{"compound": "Cd₄ZnMgO₆", "space_group": "#5", "method": "DFT-PBEsol", "energy of mixing from MgZn5O6 and MgCd5O6 in the C2 structure [meV/atom]": 6.704}